gaseous SbOBr2, name: dibromooxoantimony by r2SCAN-D4//ωB97X-D3(BJ) (remark: not checked against measurements; not a one-electron transition, so may not be a spectrum's first strong band) -> vertical IP 9.98 eV
gaseous SO2(OH), name: hydroxodioxosulfur by r2SCAN-D4//ωB97X-D3(BJ) (remark: not checked against measurements) -> vertical IP 10.80 eV, adiabatic ionization potential 9.62 eV, EA (vertical) 2.03 eV, adiabatic electron affinity (AEA) 2.97 eV, VDE (anion) 3.54 eV
gaseous RhCp(chd), name: (1,3-cyclohexadiene)(cyclopentadienyl)rhodium by B2GP-PLYP-D3(BJ)//ωB97X-D3(BJ) (remark: not checked against measurements) -> vertical IP 7.22 eV, adiabatic ionization potential 6.74 eV
gaseous Ga(tBu), name: (tert-butyl)gallium by PBE0-D3(BJ)//ωB97X-D3(BJ) -> vertical IP 7.03 eV
gaseous WO2H, name: hydridodioxotungsten by CCSD(T)//ωB97X-D3(BJ) (remark: not checked against measurements) -> vertical IP 9.30 eV, adiabatic ionization potential 8.86 eV, EA (vertical) 1.78 eV
gaseous SBr, name: sulfur monobromide by PBE0-D3(BJ)//ωB97X-D3(BJ) (remark: not checked against measurements) -> vertical IP 9.40 eV, EA (vertical) 2.28 eV, adiabatic electron affinity (AEA) 2.39 eV, VDE (anion) 2.49 eV
gaseous CH2Cl, name: chloromethyl radical by ωB97M-V//ωB97X-D3(BJ) (remark: not checked against measurements) -> vertical IP 8.79 eV, EA (vertical) 0.02 eV, VDE (anion) 1.62 eV
gaseous Sr(OH)2, name: dihydroxostrontium by r2SCAN-D4//ωB97X-D3(BJ) (remark: not checked against measurements) -> vertical IP 8.48 eV, adiabatic ionization potential 8.01 eV, EA (vertical) 0.33 eV, adiabatic electron affinity (AEA) 0.45 eV, VDE (anion) 0.52 eV
gaseous Hf(NEt2), name: (diethylamido)hafnium by ωB97M-V//ωB97X-D3(BJ) (remark: not checked against measurements) -> vertical IP 5.91 eV, adiabatic ionization potential 5.75 eV
gaseous dmap, name: 1-dimethylamino-2-propoxyl radical by r2SCAN-D4//ωB97X-D3(BJ) (remark: not checked against measurements) -> vertical IP 7.87 eV, adiabatic ionization potential with rearrangement of the cation 5.15 eV, EA (vertical) 1.29 eV, VDE (anion) 1.93 eV
gaseous AlFBr, name: bromofluoroaluminium by B2GP-PLYP-D3(BJ)//ωB97X-D3(BJ) (remark: not checked against measurements) -> vertical IP 8.92 eV, EA (vertical) 1.74 eV, adiabatic electron affinity (AEA) 2.20 eV, VDE (anion) 2.68 eV
gaseous CrCp, name: (cyclopentadienyl)chromium by r2SCAN-D4//ωB97X-D3(BJ) -> vertical IP 6.42 eV, adiabatic ionization potential 6.28 eV
gaseous Co(SiCl3), name: (trichlorosilyl)cobalt by r2SCAN-D4//ωB97X-D3(BJ) (remark: not checked against measurements) -> vertical IP 8.39 eV, EA (vertical) 1.56 eV
gaseous GaH3(SMe2), name: (dimethyl sulfide)trihydridogallium by r2SCAN-D4//ωB97X-D3(BJ) (remark: not checked against measurements) -> vertical IP 9.40 eV
gaseous TeH(OMe), name: hydrido(methoxo)tellurium by B2GP-PLYP-D3(BJ)//ωB97X-D3(BJ) (remark: not checked against measurements) -> vertical IP 8.57 eV, adiabatic ionization potential 8.24 eV, adiabatic electron affinity (AEA) 0.70 eV, VDE (anion) 1.56 eV
gaseous WCp2H2, name: bis(cyclopentadienyl)dihydridotungsten by B2GP-PLYP-D3(BJ)//ωB97X-D3(BJ) (remark: not checked against measurements) -> vertical IP 6.29 eV, adiabatic ionization potential 6.15 eV
gaseous Al(AsH3), name: (arsine)aluminium by r2SCAN-D4//ωB97X-D3(BJ) (remark: not checked against measurements) -> vertical IP 5.75 eV, adiabatic ionization potential 5.66 eV, EA (vertical) 0.55 eV, adiabatic electron affinity (AEA) 0.75 eV, VDE (anion) 0.81 eV
gaseous SnH3(NH2), name: amidotrihydridotin by r2SCAN-D4//ωB97X-D3(BJ) (remark: not checked against measurements) -> vertical IP 9.30 eV, adiabatic ionization potential 8.59 eV
gaseous TiCl3(OPh), name: trichloro(phenoxo)titanium by ωB97M-V//ωB97X-D3(BJ) (remark: not checked against measurements) -> vertical IP 9.04 eV, adiabatic ionization potential 8.54 eV, EA (vertical) 2.01 eV, adiabatic electron affinity (AEA) 2.74 eV
gaseous SiHBr2I, name: dibromoiodosilane by ωB97M-V//ωB97X-D3(BJ) -> vertical IP 9.95 eV, adiabatic ionization potential 9.66 eV
gaseous AlMe2I, name: iododimethylaluminium by r2SCAN-D4//ωB97X-D3(BJ) (remark: this method's mean absolute error is over its lab check's limit) -> vertical IP 8.99 eV
gaseous P2H4, name: diphosphane by CCSD(T)//ωB97X-D3(BJ) -> vertical IP 9.78 eV
gaseous HOF, name: hypofluorous acid by CCSD(T)//ωB97X-D3(BJ) (remark: not checked against measurements) -> vertical IP 12.87 eV, adiabatic ionization potential 12.65 eV, adiabatic electron affinity (anion is a weakly bound complex of fragments) 2.78 eV, VDE of the anionic complex of weakly interacting fragments 5.04 eV
gaseous YCl2I, name: dichloroiodoyttrium by B2GP-PLYP-D3(BJ)//ωB97X-D3(BJ) (remark: not checked against measurements) -> vertical IP 9.89 eV, adiabatic ionization potential 9.49 eV, adiabatic electron affinity (AEA) 1.62 eV